Computed values

W<sub>2</sub>Mo<sub>2</sub>C<sub>3</sub> (P6<sub>3</sub>/mmc) / DFT-PBEsol / bulk modulus 349 GPa
Cs<sub>2</sub>Cr<sub>3</sub>Hf<sub>4</sub>Si<sub>3</sub>O<sub>24</sub> (C2) / DFT (r2SCAN) / bulk modulus 88 GPa
MgAlB<sub>4</sub> (Cmmm), (001) face / DFT (r2SCAN) / surface energy 1.78 J/m2
Sc12Hf4N15 (Im-3m) / DFT (r2SCAN) / bulk modulus 220 GPa
ordered Mg<sub>0.5</sub>Zn<sub>0.5</sub>Cl<sub>2</sub> (P2<sub>1</sub>/c) / DFT (r2SCAN) / shear modulus 12 GPa / Young's modulus 29 GPa
TiTa2 (P-3m1), (21-30) surface / r²SCAN+rVV10 / work function 4.41 eV
Hf<sub>2</sub>TlC (R-3m) / DFT (r2SCAN) / bulk modulus 137 GPa
Ti<sub>6</sub>Al<sub>4</sub>C<sub>7</sub> (P-6m2) / DFT (r2SCAN) / calculated band gap 0.00 eV